Task: estimate the r2SCAN+rVV10 result for monoclinic C₆H₁₁NO (space group C2/c).
Answer: electron mass (at 32° from the normal to the ab plane) 1.2 m_e, electron mass (along b) 3.1 m_e and electron mass (at 32° from a) 3.2 m_e

Q: What does r2SCAN+U give for ilmenite-type NiMnO3 (space group R-3)?
A: The electron mass (in the ab plane) is 4.5 m_e and the electron mass (along c) is 3.9 m_e.

Q: What does r2SCAN+rVV10 give for monoclinic C₈H₈Br₂ (space group P2₁/c)?
A: The electron mass (at 12° from c) is 0.96 m_e, the electron mass (along b) is 1.4 m_e and the electron mass (at 12° from the normal to the bc plane) is 1.6 m_e.

Task: estimate the r2SCAN+rVV10 result for rhombohedral PuZn₂CsBr₈ (space group R-3).
Answer: electron mass (in the ab plane) 47 m_e

Q: What does r2SCAN give for hexagonal NbNaSeS (space group P6₃mc)?
A: The electron mass (in the ab plane) is 0.80 m_e and the electron mass (along c) is 0.45 m_e.

Q: What does r2SCAN give for rhombohedral calcium arsenate (Ca₃(AsO₄)₂) (space group R-3m)?
A: The electron mass (in the ab plane) is 0.44 m_e and the electron mass (along c) is 0.51 m_e.

Q: What does r2SCAN give for rhombohedral Sn₄BiLa₃O₁₄ (space group R-3m)?
A: The electron mass (in the ab plane) is 0.68 m_e and the electron mass (along c) is 0.42 m_e.

Q: What does r2SCAN+rVV10 give for monoclinic SnGa₆Te₁₀ (space group C2)?
A: The electron mass (along b) is 0.29 m_e, the electron mass (at 6° from [101]) is 0.49 m_e and the electron mass (at 25° from [10−1]) is 1.2 m_e.

Q: What does r2SCAN+U give for tetragonal MoLa₂O₅ (space group I4/m)?
A: The electron mass (in the ab plane) is 11 m_e and the electron mass (along c) is 0.94 m_e.

Task: estimate the r2SCAN+U result for rhombohedral FeSm₂LiO₆ (space group R-3).
Answer: electron mass (in the ab plane) 5.1 m_e and electron mass (along c) 2.0 m_e

Q: What does r2SCAN give for tetragonal Zr₅CaBa₄O₁₅ (space group I-42m)?
A: The electron mass (in the ab plane) is 0.68 m_e and the electron mass (along c) is 0.81 m_e.

Task: estimate the r2SCAN+U result for orthorhombic MnLi₅Br₈ (space group Cmmm).
Answer: electron mass (along c) 1.6 m_e and electron mass (along a) 26 m_e

Q: What does r2SCAN+rVV10 give for C6H12ClCuNO5 (space group Cc)?
A: The electron mass (at 5° from c) is 35 m_e.

Task: estimate the r2SCAN+rVV10 result for monoclinic AlBaSbS₄ (space group P2₁/m).
Answer: electron mass (along b) 0.63 m_e, electron mass (at 2° from [101]) 1.0 m_e and electron mass (at 9° from [10−1]) 9.3 m_e

Task: estimate the r2SCAN result for scheelite-type holmium orthovanadate.
Answer: electron mass (in the ab plane) 2.3 m_e and electron mass (along c) 11 m_e

Task: estimate the r2SCAN+rVV10 result for triclinic Dy₂Te₅O₁₃ (space group P-1).
Answer: electron mass (at 13° from [01−1]) 0.88 m_e, electron mass (at 21° from [110]) 1.5 m_e and electron mass (at 21° from [1−1−1]) 2.1 m_e